Simulation summary

ωB97M-V//ωB97X-D3(BJ) (ωB97X-V for some structures) run on gas-phase formation of MoO(SiHCl2)F3 and HF from MoOF4 and SiH2Cl2 by silylation (remark: not checked against measurements) finished: enthalpy of the singlet transition state relative to the separated reactants at 298 K = 199.9 kJ mol⁻¹
PBE0-D3(BJ)//ωB97X-D3(BJ) run on gas-phase abstraction Nb((CH3)3CN)(N(CH3)2)3 + CH3 → Nb(CH3C(CH2)(CH3)N)(N(CH3)2)3 + CH4 (remark: the same calculation in ωB97M-V missed its lab check on activation energies) finished: enthalpy of the doublet transition state relative to the separated reactants at 298 K = 38.9 kJ mol⁻¹
PW6B95-D3(BJ)//ωB97X-D3(BJ) run on gas-phase proton-transfer reaction SiF3OCH3 + CH3OH → SiF2(OCH3)2 + HF (remark: the same calculation in ωB97M-V missed its lab check on activation energies) finished: enthalpy of the singlet transition state relative to the separated reactants at 298 K = 76.0 kJ mol⁻¹
ωB97M-V//ωB97X-D3(BJ) run on gas-phase proton-transfer reaction Sn(CH3)3I + HI → Sn(CH3)2I2 + CH4 (remark: this method missed its lab check on activation energies) finished: enthalpy of the singlet transition state relative to the separated reactants at 298 K = 85.9 kJ mol⁻¹
PW6B95-D3(BJ)//ωB97X-D3(BJ) run on gas-phase reaction Hf(MeCp)2(CH3)2 + Si(OH)(CH3)(OSiH3)2 → Hf(OSi(CH3)(OSiH3)2)(MeCp)(CH3)2 + MeCpH, second reactant: a molecular model of a silanol beside a methyl; surface modeled: a low-k organosilicate; MeCpH: 1-methylcyclopentadiene (remark: not checked against measurements; part of the path wasn't followed, so the barrier may be higher) finished: enthalpy of the singlet transition state relative to the separated reactants at 298 K = 49.9 kJ mol⁻¹
PBE0-D3(BJ)//ωB97X-D3(BJ) run on gas-phase proton-transfer reaction MoCl4 + CH3SH → Mo(CH3S)Cl3 + HCl (remark: the same calculation in ωB97M-V missed its lab check on activation energies; the saddle lies below the separated products) finished: enthalpic barrier at 298 K from infinitely separated reactants along the triplet reaction path = 5.8 kJ mol⁻¹
r2SCAN-D4//ωB97X-D3(BJ) run on gas-phase proton-transfer reaction GeHI3 + HI → GeI4 + H2 (remark: the same calculation in ωB97M-V missed its lab check on activation energies) finished: enthalpy of the singlet transition state relative to the separated reactants at 298 K = 153.5 kJ mol⁻¹
r2SCAN-D4//ωB97X-D3(BJ) run on gas-phase oxidative addition Rh(C2H4)Cp + HF → RhH(C2H4)CpF (remark: the same calculation in ωB97M-V missed its lab check on activation energies) finished: enthalpy of the singlet transition state relative to the separated reactants at 298 K = -13.9 kJ mol⁻¹
r2SCAN-D4//ωB97X-D3(BJ) run on gas-phase protolytic release of MeCpH from MeCpPtMe3 by CH3SH, leaving Pt(CH3S)(CH3)3, MeCpH: 1-methylcyclopentadiene (remark: the same calculation in ωB97M-V missed its lab check on activation energies; the saddle lies below the separated products; part of the path wasn't followed, so the barrier may be higher) finished: enthalpy of the singlet transition state relative to the separated reactants at 298 K = 8.3 kJ mol⁻¹
PW6B95-D3(BJ)//ωB97X-D3(BJ) run on gas-phase proton-transfer reaction HfH(CH3O)3 + H2 → HfH2(CH3O)2 + CH3OH (remark: the same calculation in ωB97M-V missed its lab check on activation energies; the saddle lies below the separated products) finished: enthalpy of the singlet transition state relative to the separated reactants at 298 K = 137.3 kJ mol⁻¹
ωB97M-V//PBE0-D3(BJ) run on gas-phase reaction As(iPr)3 → AsH(iPr)2 + propene (remark: not checked against measurements) finished: one-step enthalpic barrier at 298 K = 277.4 kJ mol⁻¹, single-step Gibbs free energy barrier at 298 K and 1 bar = 274 kJ mol⁻¹, single-step Gibbs free energy barrier at 500 K and 1 bar = 272 kJ mol⁻¹, single-step Gibbs free energy barrier at 700 K and 1 bar = 271 kJ mol⁻¹
PW6B95-D3(BJ)//ωB97X-D3(BJ) run on the gas-phase protolysis TaBr3Cl2 + HCl → TaBr2Cl3 + HBr (remark: the same calculation in ωB97M-V missed its lab check on activation energies) finished: enthalpy of the singlet transition state relative to the separated reactants at 298 K = 12.4 kJ mol⁻¹
ωB97M-V//ωB97X-D3(BJ) run on gas-phase proton-transfer reaction PtCl2(CO)2 + H2O2 → Pt(OOH)Cl(CO)2 + HCl (remark: this method missed its lab check on activation energies) finished: enthalpy of the singlet transition state relative to the separated reactants at 298 K = 63.5 kJ mol⁻¹
PBE0-D3(BJ)//ωB97X-D3(BJ) run on gas-phase proton-transfer reaction In(CH3)F2 + HF → InF3 + CH4 (remark: the same calculation in ωB97M-V missed its lab check on activation energies) finished: enthalpy of the singlet transition state relative to the separated reactants at 298 K = 52.7 kJ mol⁻¹
CCSD(T)//ωB97X-D3(BJ) run on gas-phase ligand-exchange reaction BBr3 + SiH2I2 → BBr2I + SiH2BrI (remark: not checked against measurements; its basis overbinds saddles with such heavy atoms, so the barrier is probably too low) finished: enthalpy of the singlet transition state relative to the separated reactants at 298 K = 107.0 kJ mol⁻¹
PW6B95-D3(BJ)//ωB97X-D3(BJ) run on gas-phase proton-transfer reaction Ta(CH3O)I4 + CH3OH → Ta(CH3O)2I3 + HI (remark: the same calculation in ωB97M-V missed its lab check on activation energies) finished: enthalpy of the singlet transition state relative to the separated reactants at 298 K = -8.0 kJ mol⁻¹
r2SCAN-D4//ωB97X-D3(BJ) run on gas-phase protolysis TaHCp2(OH)2 + H2O → TaCp2(OH)3 + H2 (remark: the same calculation in ωB97M-V missed its lab check on activation energies) finished: enthalpy of the singlet transition state relative to the separated reactants at 298 K = 45.4 kJ mol⁻¹
r2SCAN-D4//ωB97X-D3(BJ) run on gas-phase protolysis Sc(Me-amd)3 + N2H4 → Sc(Me-amd)2(NH2NH) + HMe-amd, HMe-amd: N,N'-dimethylacetamidine, Me-amd: N,N'-dimethylacetamidinate (remark: the same calculation in ωB97M-V missed its lab check on activation energies; the saddle lies below the separated products) finished: enthalpy of the singlet transition state relative to the separated reactants at 298 K = -42.5 kJ mol⁻¹
PBE0-D3(BJ)//ωB97X-D3(BJ) run on gas-phase proton-transfer reaction WO(CH3O)F3 + CH3OH → WO(CH3O)2F2 + HF (remark: the same calculation in ωB97M-V missed its lab check on activation energies; the saddle lies below the separated products) finished: enthalpy of the singlet transition state relative to the separated reactants at 298 K = -10.2 kJ mol⁻¹
PBE0-D3(BJ)//ωB97X-D3(BJ) run on HBr oxidative addition at Rh(Me-amd)(CO)2 forming RhH(Me-amd)Br(CO)2 in the gas phase, Me-amd: N,N'-dimethylacetamidinate (remark: the same calculation in ωB97M-V missed its lab check on activation energies) finished: enthalpy of the singlet transition state relative to the separated reactants at 298 K = 27.1 kJ mol⁻¹
ωB97M-V//ωB97X-D3(BJ) run on the gas-phase protolysis NbCp(CO)4 + CH3OH → Nb(CH3O)(CO)4 + CpH (remark: this method missed its lab check on activation energies; the saddle lies below the separated products) finished: enthalpy of the singlet transition state relative to the separated reactants at 298 K = 128.2 kJ mol⁻¹
PBE0-D3(BJ)//ωB97X-D3(BJ) run on the gas-phase protolysis SiClF(CH3)2 + HF → SiClF2CH3 + CH4 (remark: the same calculation in ωB97M-V missed its lab check on activation energies) finished: enthalpy of the singlet transition state relative to the separated reactants at 298 K = 132.7 kJ mol⁻¹
ωB97M-V//ωB97X-D3(BJ) run on gas-phase proton-transfer reaction Ti(NH2)3F + NH3 → Ti(NH2)4 + HF (remark: this method missed its lab check on activation energies; the saddle lies below the separated products) finished: enthalpy of the singlet transition state relative to the separated reactants at 298 K = 70.9 kJ mol⁻¹
ωB97M-V//ωB97X-D3(BJ) run on gas-phase reaction MoCp2 + cyclo[NHSiH2NHSiH2] → MoH(cyclo[NSiH2NHSiH2])Cp2, second reactant: a molecular model of a silazane ring of two Si; surface modeled: silicon nitride (remark: not checked against measurements; a structure keeps a stray imaginary mode) finished: enthalpy of the singlet transition state relative to the separated reactants at 298 K = 42.7 kJ mol⁻¹